Computed values

Task: estimate the transition-state theory on rev-vdW-DF2//r2SCAN+rVV10 (no better than guessing on published processes) result for the initial uptake of tetrakis(dimethylamido)molybdenum after the inhibitor aniline (100 Pa; a full layer wherever it stays) on bare Mo(110) versus amorphous SiO2 with 4.1 OH per nm² (precursor at 10 Pa) (remark: this method missed its lab check on sticking probabilities; first steps on ideal surfaces, not a film's selectivity; one patch of a glass that a learned potential made; the slab has a lower form; this approach missed its lab check on selectivity; uptake on SiO2 may be too high).
Answer: log10 of the uptake rate on Mo(110) over that on SiO2 (150 °C) -22.5, log10 of the uptake rate on Mo(110) over that on SiO2 (250 °C) -20.0 and log10 of the uptake rate on Mo(110) over that on SiO2 (350 °C) -18.2